zinc-blende SiGe | revPBE | computed largest Eg near the Fermi energy: 0.688 eV | computed occupied-unoccupied gap: 0.688 eV; vs experiment: Si0.5Ge0.5 (alloy, amorphous): optical gap = 1.45 eV (film, hydrogenated a-Si,Ge:H, about 50 at.% Ge, glow discharge, Tauc plot)
Li3NbS4 (P-43m), As substituting for S, 6.25% As | r2SCAN | computed largest Eg near the Fermi energy: 2.032 eV | computed occupied-unoccupied gap: 0.000 eV